Compound & Space group & Case & Theory & Remark & Result \\
\hline
(001)-oriented Nb$_{2}$W surface & I4/mmm, tetragonal & 4.9 Å thin film & HSE03 & - & calculated band gap E$_{g}$ 0.00 eV \\
S$_{3}$SeTaW & P1, triclinic & bismuth-on-tantalum substitution (next to 6 S), 1 in every 4 substituted & rVV10 & - & density of electronic states g(E) within roughly 0.4 eV on either side of the Fermi level 0.420 states/eV per atom \\
(110)-oriented MoNbW$_{2}$ surface & Fm$\bar{3}$m, cubic & 4.5 Å thin film & HSEsol+SOC & - & electron work function 4.60 eV \\
WMo3S3Se5 & Pm & Cl substituting for S (site 1 of 3), 1 in 6 & r2SCAN+D3(BJ) & - & calculated widest band gap in the vicinity of the Fermi level 0.609 eV; calculated HOMO-LUMO gap 0.000 eV \\
(10$\bar{1}$0)-oriented Ag$_{2}$Au$_{7}$ surface & P$\bar{3}$1m, trigonal & 8.6 Å thin film & EAM (force field) & - & surface energy σ 1.07 J m⁻² \\
(11$\bar{2}$0)-oriented AsBa$_{3}$ surface & R$\bar{3}$m, rhombohedral & 6.9 Å thin film & DFT (PBEsol) & - & density of electronic states g(E) within roughly 0.2 eV on either side of the Fermi level 1.158 states/eV per atom \\
cobaltic chloride & C2/m, monoclinic & - & r2SCAN+rVV10 & - & average volume per atom 20.0 A^3/atom \\
(100)-oriented BaGa$_{6}$Mg$_{2}$ surface & Immm, orthorhombic & 4.3 Å thin film & DFT (r2SCAN) & - & nearest-neighbor distance averaged over all atoms 2.648 angstrom; extent of the slab's atomic coordinates along the surface normal 3.338 angstrom; smallest interatomic separation 2.510 angstrom \\
MoPdVW & I4mm, tetragonal & - & r2SCAN-L & doubtful: the average over energy may be far from the value at the Fermi level itself, and can even change the other way & density of electronic states g(E) within roughly 0.4 eV on either side of the Fermi level 0.721 states/eV per atom \\
(11$\bar{2}$0)-oriented Cl$_{3}$Li$_{6}$N surface & P$\bar{3}$m1, trigonal & 3.6 Å thin film & DFT (PBEsol) & - & E$_{vac}$ − E$_{CBM}$ 1.96 eV \\
LiO$_{6}$Pb$_{2}$Sc & R3, rhombohedral & neutral lithium vacancy, simulation box of 40 atoms & DFT (PBEsol) & - & total magnetization of the cell 1 μ_B; maximum site-projected spin moment 0.166 μ_B \\
(010)-oriented CuGeNO surface & Pmc2$_{1}$, orthorhombic & 6.7 Å thin film & HSE06+BSE & - & E$_{b}$ (lowest direct exciton) 1.052 eV; lowest bright exciton energy 1.343 eV \\
indium gallium zinc oxide & R3m, rhombohedral & iron-on-indium substitution, 1 in every 4 substituted & hybrid DFT (HSE06) & - & a-axis lattice constant 3.282 angstrom; length of lattice vector c 25.75 angstrom; avg. dopant–NN distance (6 neighbors) 2.077 angstrom; ΔV$_{atom}$/V$_{atom}$ -1.888 % \\
KNaO$_{6}$Ru$_{2}$ & C2/c, monoclinic & - & r2SCAN+D3(BJ) & not the ground state & maximum site-projected spin moment 0.476 μ_B \\
Ta4NbIr5 & P4/mmm & - & DFT (PBEsol) & - & K$_{0}$ 295 GPa \\
(100)-oriented BaI$_{4}$ surface & P$\bar{1}$, triclinic & 5.7 Å thin film & DFT (PBEsol) & - & E$_{vac}$ − E$_{CBM}$ 4.38 eV \\